Calculated properties

[r²SCAN+rVV10] indium- and fluorine-doped TiO2 anatase (1 In in place of titanium and 1 F in place of oxygen in 16 formula units), lowest arrangement found, stress-free, space group Pmm2 (remark: not checked against measurements): average length of the bonds to titanium = 1.942 angstrom, d_min of Ti bonds = 1.850 angstrom, CN_eff(Ti) = 5.9, Δr_max(Ti) from the ideal site = 0.15 angstrom, average length of the bonds to indium = 2.121 angstrom, d_min of In bonds = 2.043 angstrom